First-principles data

DFT-HSE06 run on alpha-GeSe (Pnma, #62), Ru replacing Ge (remark: less sure for a partly filled d or f shell; a charge may not be stable) finished: acceptor ionization energy (0/-) = 1.00 eV, (0/-) thermodynamic transition level below the conduction band edge = 0.37 eV, (-/2-) thermodynamic transition level above the valence band edge = 1.11 eV, (-/2-) thermodynamic transition level below the conduction band edge = 0.25 eV
DFT-HSE06 run on Si_S in free-standing monolayer 2H-MoS2 (remark: such values missed their lab check) finished: acceptor ionization energy (0/-) = 1.05 eV, (0/-) thermodynamic transition level below the conduction band edge = 1.17 eV, (0/-1) transition level referenced to vacuum = -5.32 eV, (-/2-) thermodynamic transition level above the valence band edge = 2.65 eV, (-/2-) thermodynamic transition level below the conduction band edge = -0.43 eV, (-1/-2) transition level referenced to vacuum = -3.73 eV
r2SCAN with HSE06 band edges run on zinc-blende Ge0.5Si0.5 (F-43m, #216), interstitial W atom (remark: a lower state may be missing; spin-orbit coupling matters here, and is left out; less sure for a partly filled d or f shell) finished: (+/0) thermodynamic transition level above the valence band edge = 0.33 eV, donor ionization energy (+/0) = 0.76 eV
DFT-HSE06 run on monoclinic ZrO2 (P21/c), Rh on Zr's site, net spin 1 μB at charge -2 and 0 μB at charge -3 (remark: one charge is never the lowest (negative U)) finished: (2-/3-) thermodynamic transition level above the valence band edge = 4.00 eV, (2-/3-) thermodynamic transition level below the conduction band edge = 1.29 eV
DFT-r2SCAN run on monoclinic HfO2, Te replacing O, 4-fold Hf-coordinated O site, mean distance 2.20 Å, total magnetic moment 1 μB for q = +5 and 0 μB for q = +4, metastable configuration for q = +5 (remark: it has rearranged away from the named sites; one charge is never the lowest (negative U); an unsure charge correction; this method missed its lab check) finished: (5+/4+) thermodynamic transition level above the valence band edge = 0.11 eV, (5+/4+) thermodynamic transition level below the conduction band edge = 4.48 eV
DFT-r2SCAN run on Si, interstitial Ir atom, ground-state configuration in each charge state finished: acceptor ionization energy (0/-) = 0.40 eV, pressure coefficient of the (0/-1) charge transition level with respect to the valence band edge = -23 meV/GPa, pressure dependence of the (0/-1) level depth below EC, d(EC − ET)/dP = 5 meV/GPa
DD-r2SCAN run on AlN, complex formed by B replacing Al and an Al-site vacancy, ground-state configuration in each charge state (remark: not checked against measurements) finished: (-/2-) thermodynamic transition level above the valence band edge = 2.97 eV, pressure coefficient of the (-1/-2) charge transition level with respect to the valence band edge = 10 meV/GPa, pressure dependence of the (-1/-2) level depth below EC, d(EC − ET)/dP = 33 meV/GPa
DD-r2SCAN run on monoclinic Ga2O3, complex formed by Li replacing Ga and Li replacing Ga, ground-state configuration in each charge state (remark: the pair may not be bound; its two charges lie on unlike sites or axes; not checked against measurements) finished: (-/3-) thermodynamic transition level above the valence band edge = 2.69 eV, pressure coefficient of the (-1/-3) charge transition level with respect to the valence band edge = -3 meV/GPa, pressure dependence of the (-1/-3) level depth below EC, d(EC − ET)/dP = 48 meV/GPa
DD-RSH-CAM run on 3C-SiC, Cr replacing Si (remark: less sure for a partly filled d or f shell; a charge may not be stable; this method missed its lab check) finished: acceptor ionization energy (0/-) = 2.34 eV, (0/-) thermodynamic transition level below the conduction band edge = 0.11 eV [lab value: SiC (4H, P63mc): defect level below the conduction band = 0.15 eV (for Cr, acceptor); SiC (6H, P63mc): defect level below the conduction band = 0.54 eV (for Cr, acceptor, Cr3 centre, DLTS and radiotracer)]
dielectric-dependent range-separated hybrid r2SCAN run on Ru on W's site in free-standing monolayer 2H-WS2 (remark: such values missed their lab check) finished: acceptor ionization energy (0/-) = 2.46 eV, (0/-) thermodynamic transition level below the conduction band edge = 0.47 eV, (0/-1) transition level referenced to vacuum = -3.97 eV
DFT-HSE06 run on θ-Al2O3 (C2/m), vacancy of O, in its lowest form at each charge (remark: its two charges lie on unlike sites or axes; not checked against measurements) finished: (2+/0) thermodynamic transition level above the valence band edge = 3.31 eV, pressure coefficient of the (+2/0) charge transition level with respect to the valence band edge = -12 meV/GPa, pressure dependence of the (+2/0) level depth below EC, d(EC − ET)/dP = 57 meV/GPa
r2SCAN+rVV10 run on Zn on Sn's site in free-standing monolayer 1T-SnS2 (remark: one charge is never the lowest in HSE06 (negative U); such values missed their lab check) finished: acceptor ionization energy (0/-) = 1.42 eV, (0/-) thermodynamic transition level below the conduction band edge = 0.53 eV, (0/-1) transition level referenced to vacuum = -5.69 eV, (-/2-) thermodynamic transition level above the valence band edge = 1.68 eV, (-/2-) thermodynamic transition level below the conduction band edge = 0.27 eV, (-1/-2) transition level referenced to vacuum = -5.43 eV
r2SCAN+rVV10 + SOC run on Os_Mo in free-standing monolayer 2H-MoSe2 (remark: such values missed their lab check) finished: acceptor ionization energy (0/-) = 1.56 eV, (0/-) thermodynamic transition level below the conduction band edge = -0.10 eV, (0/-1) transition level referenced to vacuum = -3.92 eV
HSE06 on r2SCAN geometries run on an extra Cu atom in hydrogenated amorphous carbon (a-C:H) with 36% H, mean over cells' lowest sites (remark: not checked against measurements; the glass is a bond-switching model) finished: (+/0) thermodynamic transition level above the valence band edge = 1.27 eV, acceptor ionization energy (0/-) = 2.65 eV
DD-RSH-CAM run on beta-Si3N4 (P63/m), Pb on Si's site (remark: spin-orbit coupling matters here, and is left out) finished: (0/2-) thermodynamic transition level above the valence band edge = 4.06 eV, (0/2-) thermodynamic transition level below the conduction band edge = 2.83 eV
DFT-HSE06 run on HfSiO4 (I41/amd, #141), Si-site vacancy, μ_tot(q = -3) = 1 μB, μ_tot(q = -4) = 0 μB, q = -3 in a metastable atomic configuration (remark: one charge is never the lowest (negative U); an unsure charge correction) finished: (3-/4-) thermodynamic transition level above the valence band edge = 2.48 eV, (3-/4-) thermodynamic transition level below the conduction band edge = 4.76 eV